First-principles data

When ZrCuAg in I4mm is calculated with r2SCAN+SOC, the density of states within about 0.2 eV of the Fermi energy is 0.510 states/eV per atom and the average band velocity magnitude at E_F is 2.741 10⁵ m/s.